Within PET-OMat-S (machine-learned potential), TiRuIrAl [P4mm, tetragonal] (+1% uniaxial strain along [110]) is found to have an energy relative to the unstrained structure of 1.349 meV atom⁻¹ and a stress along the uniaxial loading direction (positive for tension) of 3.026 GPa.
Within DFT-PBEsol, HfZrSe4 [I-4m2, tetragonal] (-3% uniaxial strain along [001]) is found to have an energy relative to the unstrained structure of 2.997 meV atom⁻¹ and a stress along the uniaxial loading direction (positive for tension) of -1.278 GPa.
TaNbP2 [Imm2, orthorhombic] (+1.6% biaxial strain in the (001) plane, other dimensions held) was studied in DFT-PBEsol, where its energy relative to the unstrained structure equals 12.30 meV atom⁻¹ and its ⟨σ∥⟩ (tension positive) equals 7.856 GPa.
Within DFT-PBEsol, a sheet of WS2 (+4% biaxial strain in its plane) is found to have an energy relative to the unstrained structure of 48.12 meV atom⁻¹ and an average in-plane stress (tensile positive) of 6.385 N/m.
Within PET-MAD-S 1.6 (machine-learned potential), In2GaAlSe6 [R3, rhombohedral] (-0.5% uniaxial strain along [11-20]) is found to have an energy relative to the unstrained structure of 0.127 meV atom⁻¹ and a stress along the uniaxial loading direction (positive for tension) of -0.368 GPa.
InGaAlP3 [P3m1, trigonal] (-1% biaxial strain in the (0001) plane) was studied in AM05, where its energy relative to the unstrained structure equals 2.380 meV atom⁻¹ and its ⟨σ∥⟩ (tension positive) equals -1.705 GPa.
W3MoSe4Te4 [Pmm2] (-2% uniaxial strain along [001]) was studied in PET-OMat-S+D3(BJ) (machine-learned potential), where its energy relative to the unstrained structure equals 3.611 meV atom⁻¹ and its stress along the uniaxial loading direction (positive for tension) equals -2.659 GPa.
Within MACE-MPA-0+D3(BJ) (machine-learned potential), GaInO3 [R32, rhombohedral] (+1.5% uniaxial strain along [0001]) is found to have an energy relative to the unstrained structure of 1.587 meV atom⁻¹ and a stress along the uniaxial loading direction (positive for tension) of 3.017 GPa.
calcite-type CdCO3 (-2.4% biaxial strain in the (10-10) plane) was studied in DFT-PBE, where its energy relative to the unstrained structure equals 5.886 meV atom⁻¹ and its ⟨σ∥⟩ (tension positive) equals -3.052 GPa.
Within GFN1-xTB (tight binding), WS3 [Pm-3m, cubic] (+2.4% biaxial strain in the (111) plane, other dimensions held) is found to have an energy relative to the unstrained structure of 20.05 meV atom⁻¹ and a ⟨σ∥⟩ (tension positive) of 4.907 GPa.
Within MACE-MPA-0 (machine-learned potential), Li2AuSb [F-43m, cubic] (+0.8% uniaxial strain along [111]) is found to have an energy relative to the unstrained structure of 0.332 meV atom⁻¹ and a stress along the uniaxial loading direction (positive for tension) of 0.730 GPa.
Within DFT-PBE, Ag6SiMoO8 [R3, rhombohedral] (+1.5% biaxial strain in the (10-10) plane) is found to have an energy relative to the unstrained structure of 1.083 meV atom⁻¹ and a ⟨σ∥⟩ (tension positive) of 0.808 GPa.
Within PET-OMat-S (machine-learned potential), Hf6CN5 [P-3m1, trigonal] (+0.5% uniaxial strain along [1-100]) is found to have an energy relative to the unstrained structure of 0.320 meV atom⁻¹ and a stress along the uniaxial loading direction (positive for tension) of 1.715 GPa.
A 2D sheet of SnSb2Te4 (+0.8% biaxial strain in its plane) was studied in DFT-PBE, where its energy relative to the unstrained structure equals 0.675 meV atom⁻¹ and its average in-plane stress (tensile positive) equals 0.764 N/m.
TaNbO5 [Pmm2, orthorhombic] (-2% biaxial strain in the (100) plane) was studied in SevenNet-0 (machine-learned potential), where its energy relative to the unstrained structure equals 10.74 meV atom⁻¹ and its ⟨σ∥⟩ (tension positive) equals -6.337 GPa.
Within DFT-r2SCAN, KLiTa2O6 [R3, rhombohedral] (+0.75% biaxial strain in the (0001) plane) is found to have an energy relative to the unstrained structure of 0.702 meV atom⁻¹ and a ⟨σ∥⟩ (tension positive) of 1.278 GPa.
Fe2O3 [R-3c, rhombohedral] (-0.8% biaxial strain in the (0001) plane) was studied in PET-OMat-S (machine-learned potential), where its energy relative to the unstrained structure equals 1.529 meV atom⁻¹ and its ⟨σ∥⟩ (tension positive) equals -2.849 GPa.
YHf2Zr [Pmm2, orthorhombic] (+1.2% uniaxial strain along [001]) was studied in PET-MAD-S 1.6 (machine-learned potential), where its energy relative to the unstrained structure equals 1.320 meV atom⁻¹ and its stress along the uniaxial loading direction (positive for tension) equals 1.363 GPa.
Sc2In2AlGaN6 [Pm, monoclinic] (-0.5% biaxial strain in the (010) plane) was studied in PET-MAD-S 1.6 (machine-learned potential), where its energy relative to the unstrained structure equals 0.737 meV atom⁻¹ and its ⟨σ∥⟩ (tension positive) equals -2.270 GPa.
Within DFT-PBE, a sheet of HfZrS4 (+3% biaxial strain in its plane) is found to have an energy relative to the unstrained structure of 18.01 meV atom⁻¹ and an average in-plane stress (tensile positive) of 2.451 N/m.
Y2GeSiO7 [Cm, monoclinic] (+2% uniaxial strain along [001], other dimensions held) was studied in MACE-MPA-0+D3(BJ) (machine-learned potential), where its energy relative to the unstrained structure equals 2.965 meV atom⁻¹ and its stress along the uniaxial loading direction (positive for tension) equals 3.422 GPa.
Within MACE-MPA-0 (machine-learned potential), CdHg2Te3 [Imm2, orthorhombic] (+2.4% biaxial strain in the (001) plane) is found to have an energy relative to the unstrained structure of 4.764 meV atom⁻¹ and a ⟨σ∥⟩ (tension positive) of 0.867 GPa.
Zr2Pt3S2Se8 [P-3m1, trigonal] (+3.6% uniaxial strain along [11-20], other dimensions held) was studied in PBE+D3(BJ), where its energy relative to the unstrained structure equals 11.85 meV atom⁻¹ and its stress along the uniaxial loading direction (positive for tension) equals 4.867 GPa.
Within rigid-ion Morse (force field), SnSi2O6 [C2] (+2% uniaxial strain along [100], other dimensions held) is found to have an energy relative to the unstrained structure of 1.034 meV atom⁻¹ and a stress along the uniaxial loading direction (positive for tension) of 1.197 GPa.
Co2Al5 [C2/m, monoclinic] (+2.4% biaxial strain in the (100) plane, other dimensions held) was studied in PET-OMAD-S (machine-learned potential), where its energy relative to the unstrained structure equals 14.43 meV atom⁻¹ and its ⟨σ∥⟩ (tension positive) equals 6.767 GPa.
BiSbSTe2 [R3m] (+2% biaxial strain in the (0001) plane) was studied in PET-MAD-S 1.6+D3(BJ) (machine-learned potential), where its energy relative to the unstrained structure equals 5.506 meV atom⁻¹ and its ⟨σ∥⟩ (tension positive) equals 1.373 GPa.
Sr2MnCoO6 [P4/mmm] (-3% uniaxial strain along [110], other dimensions held) was studied in SevenNet-l3i5 (machine-learned potential), where its energy relative to the unstrained structure equals 4.714 meV atom⁻¹ and its stress along the uniaxial loading direction (positive for tension) equals -5.283 GPa.
MgZn4S5 [R3m, rhombohedral] (+3% biaxial strain in the (0001) plane, other dimensions held) was studied in PET-OMat-S (machine-learned potential), where its energy relative to the unstrained structure equals 17.06 meV atom⁻¹ and its ⟨σ∥⟩ (tension positive) equals 4.108 GPa.
CaCoSi2O6 [C2/c, monoclinic] (+1% uniaxial strain along [010]) was studied in rigid-ion Morse (force field), where its energy relative to the unstrained structure equals 0.447 meV atom⁻¹ and its stress along the uniaxial loading direction (positive for tension) equals 1.263 GPa.
WMoSe2Te2 [P3m1, trigonal] (+6.75% shear strain between [11-20] and [0001]) was studied in SevenNet-0+D3(BJ) (machine-learned potential), where its energy relative to the unstrained structure equals 3.394 meV atom⁻¹ and its τ_shear equals 0.660 GPa.
Within EAM (force field), CoNi4Cu5 [P-6m2, hexagonal] (-2.25% biaxial strain in the (0001) plane) is found to have an energy relative to the unstrained structure of 13.26 meV atom⁻¹ and a ⟨σ∥⟩ (tension positive) of -8.823 GPa.
Within PET-MAD-S 1.6 (machine-learned potential), HfWCSi [R3m] (+1.6% biaxial strain in the (0001) plane) is found to have an energy relative to the unstrained structure of 6.719 meV atom⁻¹ and a ⟨σ∥⟩ (tension positive) of 4.731 GPa.